Computed values

crystal; symmetry; functional; enthalpy of formation [eV per atom]
La2Ta2O7Br2; C2/m; r2SCAN meta-GGA; -3.15